Simulation summary

compound; observed; theory; remark; result
BaNiO3(10-10) (P6_3/mmc)/WS2(0001) (P6_3/mmc) stack; -; r2SCAN+rVV10 with HSE06 band edges; -; "valence band offset (BaNiO3 relative to WS2) -0.20 eV; conduction band offset (BaNiO3 relative to WS2) 1.50 eV"
GaP(111)B (F-43m)/AlP(111)A (F-43m) stack, coincidence cell 3; the interface of AlP with GaP (zincblende): valence band offset = 0.55 eV (GaP's edge is the higher); r2SCAN+rVV10; not checked against measurements; "valence band offset (GaP relative to AlP) 0.61 eV; conduction band offset (GaP relative to AlP) 0.51 eV"
Bi12SiO20(110) (I23)/BaTe2(112) (I4/mcm) stack; -; r2SCAN+rVV10 with HSE06 band edges; -; valence band offset (Bi12SiO20 relative to BaTe2) -2.62 eV
Pm-3m ScF3(110) on F-43m BeSe(110); -; r2SCAN+rVV10 with HSE06 band edges; -; "valence band offset (ScF3 relative to BeSe) -5.91 eV; conduction band offset (ScF3 relative to BeSe) -0.46 eV"